DD-r2SCANH with spin-orbit coupling gives HgHfN$_2$ (No. 166) a difference between the lowest direct and fundamental band gaps (E$_{dir}$ − E$_g$) in DD-r2SCANH of 0.99 eV. HSE06 predicts that MgSiAs$_2$ (No. 33) (carriers: holes) has a m$_h$* in the lightest direction (HSE06) of 0.23 m_0, a m$_h$* in the heaviest direction (HSE06) of 1.10 m_0, an assured hole density-of-states effective mass (HSE06) of 0.53 m_0, a valence band complexity factor N$_v$*K* from HSE06 of 1.2, an assured hole complexity factor calculated with the HSE06 hybrid functional of 1.2 and a HSE06 minimum direct VB1–VB2 splitting near the VBM of 0.11 eV. r²SCAN gives NiCr$_3$Ru$_4$(BO$_3$)$_8$ (No. 2) a volume per atom of 8.9 Å^3/atom. r²SCAN gives CaAu$_8$Al$_4$ (No. 139) a ΔH$_f$ of -0.48 eV atom⁻¹.